Simulation summary

At the r2SCAN level, Y₄In₃BN₈ [No. 156] shows a cell volume per atom of 16 Å³ per atom.